[r2SCAN] tetragonal AlHf5Si2 (I4/mcm): energy of formation = -0.60 eV/atom